## H in Mo with 3000 ppm Ti at 60 °C and −0.8 GPa
PBE with harmonic transition-state theory and trapping results
remark: positive pressure is hydrostatic tension
log10 of the permeability in mol/(m s Pa^½): -18.67

## Al2O3: α-Al2O3 with 1 O and 4 H added, in charge state +2, structure fd9da9
r2SCAN results
energy from the start: -2.27 eV

## SrBeS2 (I-42d)
G0W0@r2SCAN results
least direct gap by G0W0 from r2SCAN: 4.38 eV
excess of the least direct gap over the band gap by G0W0 from r2SCAN: 0.00 eV

## AlAsO4 (Cmcm)
r2SCAN results
density: 4.39 g/cm³
energy above competing phases: 34 meV/atom
cohesive energy: 5.11 eV/atom
expt.: AlAsO4 (alarsite, P3121): density = 3.32 g/cm³

## Th3CN2 (Immm)
PBE results
energy of formation: -1.14 eV/atom

## NaNiSi (P4/nmm)
r2SCAN+rVV10 results
net moment: 0.00 μB/atom

## MgAu8 (P-62m), (11-20) facet
r2SCAN results
surface energy: 0.86 J/m2

## LiMgI3 (C2/m)
r2SCAN+rVV10 results
calculated band gap: 3.46 eV

## Cd(OH)2·H2O (P21/m)
r2SCAN+rVV10 results
density: 3.92 g/cm³
energy above competing phases: 7 meV/atom
cohesive energy: 3.54 eV/atom

## Y2Al5C5 (R3m)
r2SCAN results
volume: 12.7 Å³/atom

## YPb3 (Pm-3m), (221) facet
PBE results
work function: 3.65 eV

## TiRh (P4/mmm)
r2SCAN results
density: 8.50 g/cm³
energy above competing phases: 24 meV/atom
cohesive energy: 5.85 eV/atom
states at Fermi level: 1.12 per eV per atom
expt.: TiRh (phase not stated): density = 8.31 g/cm³

## YGeCl5 (P21/m), (10-2) surface
r2SCAN+D4 results
ionization energy: 7.15 eV

## CrB-type yttrium monosilicide (Cmcm)
PBE results
energy of formation: -0.86 eV/atom
expt.: formation enthalpy = -135 kJ/mol (298 K)

## BaYb3Si5 (Cmcm), (010) facet
r2SCAN+rVV10 results
surface energy: 0.23 J/m2

## RbPd2 (Fd-3m)
r2SCAN+rVV10 results
energy of formation: 0.07 eV/atom